First-principles data

compound & space group & case & functional & remark & result \\
\hline
CsRbTlAlS4 & C2, no. 5 & Be(Al) center & r²SCAN, against HSE06's band edges & - & E_C − E_D 1.59 eV; acceptor ionization energy 1.45 eV; distance of the deepest charge transition level from the closer band edge 1.45 eV \\
ordered GaSe0.5S0.5 & R3m, no. 160 & H(i) center & r²SCAN+rVV10, against HSE06's band edges & - & E_C − E_D 1.30 eV; acceptor ionization energy 0.87 eV; distance of the deepest charge transition level from the closer band edge 0.87 eV; defect formation energy of interstitial hydrogen in the +1 charge state for E_F at the top of the valence band 1.03 eV \\
Pr6Dy9H4O15F11 & Cm, no. 8 & Ca(Dy) center & r²SCAN, against HSE06's band edges & 4f levels left out & E_C − E_D 2.68 eV; acceptor ionization energy 2.69 eV; distance of the deepest charge transition level from the closer band edge 2.68 eV \\
Cs2PdI4 & P4/mmm, no. 123 & H(i) center & r²SCAN+rVV10, against HSE06's band edges & - & E_C − E_D 0.82 eV; acceptor ionization energy 1.87 eV; distance of the deepest charge transition level from the closer band edge 0.82 eV; defect formation energy of interstitial hydrogen in the +1 charge state for E_F at the top of the valence band 0.61 eV \\
Zn3BeTe4 & P-43m & interstitial H & r²SCAN+rVV10, against HSE06's band edges & - & E_C − E_D 1.94 eV; acceptor ionization energy 0.83 eV; distance of the deepest charge transition level from the closer band edge 0.83 eV; defect formation energy of interstitial hydrogen in the +1 charge state for E_F at the top of the valence band 1.35 eV \\
CdZn2BeTe4 & I-42m, no. 121 & H(i) center & r²SCAN+rVV10, against HSE06's band edges & - & E_C − E_D 1.60 eV; acceptor ionization energy 0.92 eV; distance of the deepest charge transition level from the closer band edge 0.92 eV; defect formation energy of interstitial hydrogen in the +1 charge state for E_F at the top of the valence band 1.23 eV \\
ordered Ga0.5Al0.5N & I-42d, no. 122 & Na(i) center & a hydrogen-like model (on r²SCAN's band mass) & a hydrogen-like estimate & E_C − E_D 0.05 eV; distance of the deepest charge transition level from the closer band edge 0.05 eV \\
monoclinic calcium gallate & - & H(i) center & r²SCAN, against HSE06's band edges & - & E_C − E_D 0.89 eV; distance of the deepest charge transition level from the closer band edge 0.89 eV; acceptor ionization energy 3.99 eV; defect formation energy of the +1 hydrogen interstitial at the valence band edge with respect to gaseous H2 -2.24 eV \\
cubic lanthana & - & F(i) center & r²SCAN, against HSE06's band edges & - & E_C − E_D 3.88 eV; distance of the deepest charge transition level from the closer band edge 1.05 eV; acceptor ionization energy 1.05 eV \\
wurtz-stannite Li2CdSiS4 & - & P(S) center & r²SCAN, against HSE06's band edges & - & E_C − E_D 2.49 eV; acceptor ionization energy 2.04 eV; distance of the deepest charge transition level from the closer band edge 1.82 eV; acceptor-related emission peak energy 1.45 eV; classical carrier capture barrier ΔE_b 0.88 eV \\
bismuth tungstate & Pca2_1, no. 29 & Cl(i) center & r²SCAN, against HSE06's band edges & - & E_C − E_D 1.88 eV; acceptor ionization energy 1.47 eV; distance of the deepest charge transition level from the closer band edge 1.47 eV \\
Hg3Ge23 & Pm-3n & interstitial H & r²SCAN+rVV10, against HSE06's band edges & - & E_C − E_D 0.19 eV; acceptor ionization energy 1.12 eV; distance of the deepest charge transition level from the closer band edge 0.19 eV; defect formation energy of interstitial hydrogen in the +1 charge state for E_F at the top of the valence band 1.01 eV \\
K2TlBiSe3 & P2_13, no. 198 & H(i) center & r²SCAN+rVV10, against HSE06's band edges & - & E_C − E_D 0.78 eV; distance of the deepest charge transition level from the closer band edge 0.78 eV \\
KZnP & P6_3/mmc, no. 194 & Be(i) center & r²SCAN, against HSE06's band edges & - & E_C − E_D 0.51 eV; acceptor ionization energy 1.41 eV; distance of the deepest charge transition level from the closer band edge 0.51 eV \\
HgBe2Te3 & I-4m2, no. 119 & H(i) center & r²SCAN+rVV10, against HSE06's band edges & - & E_C − E_D 1.43 eV; acceptor ionization energy 0.49 eV; distance of the deepest charge transition level from the closer band edge 0.49 eV; defect formation energy of interstitial hydrogen in the +1 charge state for E_F at the top of the valence band 1.39 eV \\
ordered Ge0.25Si0.75O2 & P-4, no. 81 & N(O) center & r²SCAN, against HSE06's band edges & - & E_C − E_D 6.69 eV; acceptor ionization energy 3.85 eV; energy depth of the deepest N-related level 3.17 eV \\
boron arsenide & P6_3mc, no. 186 & H(i) center & r²SCAN, against HSE06's band edges & - & E_C − E_D 1.26 eV; distance of the deepest charge transition level from the closer band edge 0.89 eV; acceptor ionization energy 1.01 eV; defect formation energy of interstitial hydrogen in the +1 charge state for E_F at the top of the valence band 2.42 eV \\
Ac2MgGeO6 & R32, no. 155 & Ru(i) center & r²SCAN, against HSE06's band edges & - & E_C − E_D 1.70 eV; distance of the deepest charge transition level from the closer band edge 1.70 eV \\
AgHg2AlTe4 & I-42m, no. 121 & H(i) center & r²SCAN, against HSE06's band edges & - & E_C − E_D 0.04 eV; acceptor ionization energy 0.87 eV; distance of the deepest charge transition level from the closer band edge 0.04 eV; defect formation energy of interstitial hydrogen in the +1 charge state for E_F at the top of the valence band 0.95 eV \\
tin tungstate & P2_1/c, no. 14 & N(O) center & r²SCAN+rVV10, against HSE06's band edges & relaxed again to a c axis 8% shorter than its try's & E_C − E_D 2.12 eV; acceptor ionization energy 0.96 eV; energy depth of the deepest N-related level 0.96 eV \\
BeTe & F-43m & interstitial H & r²SCAN, against HSE06's band edges & - & E_C − E_D 1.82 eV; acceptor ionization energy 0.87 eV; distance of the deepest charge transition level from the closer band edge 0.87 eV; defect formation energy of interstitial hydrogen in the +1 charge state for E_F at the top of the valence band 1.55 eV \\
Bi4Sb3Cl21 & R3, no. 146 & Pb(Bi) center & r²SCAN+rVV10, against HSE06's band edges & - & E_C − E_D 2.47 eV; dopant acceptor ionization energy E_A − E_V 0.71 eV; distance of the deepest charge transition level from the closer band edge 0.71 eV \\
RaSi5PN9 & Cm & interstitial Cl & r²SCAN, against HSE06's band edges & - & E_C − E_D 2.79 eV; acceptor ionization energy 2.52 eV; distance of the deepest charge transition level from the closer band edge 2.52 eV \\
Li6Nb2O7 & P-1, no. 2 & H(i) center & r²SCAN, against HSE06's band edges & - & E_C − E_D 0.67 eV; distance of the deepest charge transition level from the closer band edge 0.62 eV; acceptor ionization energy 0.62 eV \\